Computed values

- Heusler MnRu2Si (space group Fm-3m): PBEsol (remark: not the ground state) density of states within about 0.2 eV of the Fermi energy 0.575 states/eV per atom, ⟨vF⟩ 3.000 10⁵ m/s, DOS spin polarization near EF 94.48 %, maximum local spin moment 2.849 μ_B